Computed values

PtAlSi (space group F-43m) | PET-OMAD-S (machine-learned potential) | Hill-averaged shear modulus GH 34.83 GPa | E_VRH 96.80 GPa | elastic modulus C11 173.8 GPa | elastic modulus C12 132.0 GPa | elastic modulus C44 49.09 GPa | ν (Hill average) 0.390